DFT results

## InSn₃Sb (Cm)
r2SCAN+rVV10 results
formation energy: -0.05 eV per atom

## La2YGaO6 (Cmc21)
r2SCAN results
formation energy: -3.37 eV per atom

## W₃In (P4/nmm)
r2SCAN results
formation energy: 0.24 eV per atom

## Sr₂FeCrO₅ (P-6m2)
r2SCAN+U results
formation energy: -2.48 eV per atom

## Ti2Fe2GaC3 (P63/mmc)
r2SCAN results
formation energy: -0.43 eV per atom

## aluminium orthophosphate (Pm)
r2SCAN results
formation energy: -2.79 eV per atom
observed: AlPO4 (phase not stated): formation enthalpy -1733 kJ/mol (298 K)

## copper zirconate (P2₁)
r2SCAN results
formation energy: -2.50 eV per atom

## Fe₅Be₅GaSi₄ (I4)
r2SCAN results
formation energy: -0.15 eV per atom

## NiCuP (P-62m)
r2SCAN results
formation energy: -0.24 eV per atom

## TiMo4Ga2 (Pmmm)
r2SCAN results
formation energy: -0.25 eV per atom

## LaTi3O6 (P-1)
r2SCAN+U results
formation energy: -3.32 eV per atom

## ScWGe2 (Pnnm)
r2SCAN results
formation energy: -0.41 eV per atom

## SrCuC (Pmmn)
r2SCAN results
formation energy: 0.02 eV per atom

## MnFe₃O₂(PO₄)₂ (P-1)
r2SCAN+U results
formation energy: -2.14 eV per atom

## PbTiO₂ (C2/m)
r2SCAN+U+rVV10 results
formation energy: -2.44 eV per atom

## LaPtIn (P-62m)
r2SCAN results
formation energy: -1.10 eV per atom

## ruthenium(VI) oxide (P2₁)
HSE06+D3 results
formation energy: -0.51 eV per atom

## MnCu4C2S2 (P-1)
r2SCAN+rVV10 results
formation energy: -0.23 eV per atom

## Ag₉Cu₃Au₄Te₆S₂ (R3), treated as non-magnetic
r2SCAN+rVV10 results
formation energy: -0.05 eV per atom

## Hf6Ge (P63/m)
r2SCAN results
formation energy: -0.12 eV per atom

## MgPdBi₂ (Cmcm)
r2SCAN+rVV10 results
formation energy: -0.19 eV per atom

## Ca₃Zn₂O₅ (R-3m)
r2SCAN results
formation energy: -2.44 eV per atom

## Ti₂RuO₆ (Pmn2₁)
r2SCAN results
formation energy: -2.59 eV per atom

## YSc₂Ge (P2₁/c)
r2SCAN results
formation energy: -0.60 eV per atom